[DFT-LDA] Sn₂PtS₆ (P3̄m1): mean electron effective mass = 0.40 m_e
[r2SCAN+D3(BJ)] MoWS₄ (P6̄m2), +1% uniaxial strain along [0001]: volume = 18 Å³/atom